First-principles data

1. VAl2Li2O5 (space group C2/m, no. 12): r2SCAN+U ΔE_f -2.84 eV atom⁻¹
2. molybdenum mononitride (space group Cmce, no. 64): r2SCAN meta-GGA ΔE_f -0.52 eV atom⁻¹ [expt.: MoN (phase not stated): formation enthalpy -17 kcal/mol, or -0.369 eV/atom]
3. HfThO4 (space group I41/a, no. 88): r2SCAN+rVV10 ΔE_f -3.98 eV atom⁻¹
4. KNa7Ba4Mg4(PO4)8 (space group P1): r2SCAN meta-GGA ΔE_f -2.79 eV atom⁻¹
5. Sn6TiO8 (space group I-4, no. 82): r2SCAN+rVV10 ΔE_f -1.77 eV atom⁻¹
6. Hg4Y3Na2K (space group P4/nmm, no. 129): r2SCAN+rVV10 ΔE_f -0.39 eV atom⁻¹
7. Tb4As2Se3 (space group Cm): r2SCAN+rVV10 ΔE_f -2.00 eV atom⁻¹
8. CrBe31C16 (space group I-43m): r2SCAN meta-GGA ΔE_f -0.19 eV atom⁻¹
9. Cu5S3 (space group R-3m, no. 166), spin polarization neglected: r2SCAN meta-GGA ΔE_f -0.22 eV atom⁻¹
10. CuNiSr (space group Imma, no. 74): r2SCAN+rVV10 ΔE_f 0.08 eV atom⁻¹
11. Pm31CaN31S (space group P-1, no. 2): r2SCAN meta-GGA ΔE_f -1.69 eV atom⁻¹
12. GaRbSe2 (space group C2/c, no. 15): r2SCAN+rVV10 ΔE_f -1.10 eV atom⁻¹
13. Al3FeZn2O8 (space group R-3m, no. 166): r2SCAN+U ΔE_f -2.65 eV atom⁻¹
14. TiNi2Pd (space group P4/mmm): r2SCAN meta-GGA ΔE_f -0.47 eV atom⁻¹
15. Li8Ga (space group I4/mmm): r2SCAN meta-GGA ΔE_f -0.09 eV atom⁻¹
16. Sc5Pd7K5Te19 (space group P3m1, no. 156): r2SCAN+rVV10 ΔE_f -0.96 eV atom⁻¹
17. ReNb7B8O32 (space group I-42m, no. 121): r2SCANh ΔE_f -2.69 eV atom⁻¹
18. Mg4CaLi4 (space group I4/mmm, no. 139): r2SCAN meta-GGA ΔE_f -0.02 eV atom⁻¹
19. Nb3Ni8Pd (space group I4/mmm): r2SCAN meta-GGA ΔE_f -0.26 eV atom⁻¹
20. Zr8Lu7N16 (space group Cmcm, no. 63): r2SCAN meta-GGA ΔE_f -1.97 eV atom⁻¹
21. Sn3CaF12 (space group P21, no. 4): r2SCAN meta-GGA ΔE_f -2.95 eV atom⁻¹
22. W14Os3Ir15 (space group P1): r2SCAN meta-GGA ΔE_f -0.29 eV atom⁻¹
23. orthorhombic perovskite cadmium metastannate: r2SCAN meta-GGA ΔE_f -1.64 eV atom⁻¹
24. Pt27Ni3Mg10 (space group I4/m, no. 87): r2SCAN meta-GGA ΔE_f -0.57 eV atom⁻¹